Crystal  Space group  observed  Theory  Theoretical band gap E$_{g}$ [eV]
ZnSnP$_{2}$ (zinc tin phosphide)  P$\bar{4}$m2, No. 115  ZnSnP2 (I-42d): band gap 1.62 eV  DD-r2SCANH with spin-orbit coupling  1.28